Task: estimate the RPBE result for Si diffusion along the Σ19 (331)[1-10] symmetric tilt grain boundary in fcc Al (remark: the same calculation in r2SCAN missed its lab check).
Answer: energy penalty for substitutional occupancy by Si relative to its most stable state there 0.00 eV, ΔE(Si_Al–V_Al) vs. the lowest-energy Si configuration there 0.39 eV and energy of interstitial or interstitialcy Si above the most favourable Si configuration there 0.09 eV

Q: What does DFT (PBEsol) give for Si diffusion along the Σ5 (001) twist grain boundary in bcc W (remark: the same calculation in r2SCAN missed its lab check)?
A: The energy penalty for substitutional occupancy by Si relative to its most stable state there is 0.00 eV and the energy of interstitial or interstitialcy Si above the most favourable Si configuration there is 0.71 eV.